First-principles data

According to HSE06-D3(BJ)//r²SCAN+rVV10, the reaction SiH2Cl2(g) → SiHCl2* + H* (dissociative adsorption) at two neighbouring rebonded atoms at a step's foot (bare Si and bare Si) on otherwise H-covered Si(001)-2×1 with rebonded SB steps (4.73 nm² cell) (remark: not checked against measurements) has an energy of adsorption before reaction, with negative values for bound states of -0.51 eV and an overall reaction energy, from the separated reactants to the product of -2.85 eV.

According to RPBE//r²SCAN+rVV10, the etch step (*O)SiF3 + FNO(g) → *ONO + SiF4(g) (FNO breaking the last Si-O back bond; once the site has reacted with 1 HF) on a-SiO₂ with 4.1 F atoms/nm² (scission of the 1.61 Å bond at the Si with starting bonds Si-F 1.56, 1.57, 1.57 Å and Si-O 1.61 Å, in-plane cell area 1.45 nm²) (remark: not checked against measurements; one patch of a glass that a learned potential made; one site of one small amorphous model; the surface is metastable, as it has a lower form) has an energy change on adsorption of the intact reactant (negative if bound) of 0.02 eV, a net energy change from isolated reactants to isolated products of -0.27 eV, an overall reaction energy at the best site identified (reactants and products both separated) of -0.42 eV, a final-state energy relative to the separated reactants (products still adsorbed) of 0.02 eV and an energy required to desorb the volatile reaction product of -0.29 eV.